Simulation summary

| crystal | space group | case | method | theoretical energy gap [eV] |
|---|---|---|---|---|
| V2GaC (vanadium gallium carbide) | P6_3/mmc | ε_biax = +3% in the (0001) plane | r2SCAN+SOC | 0.0 |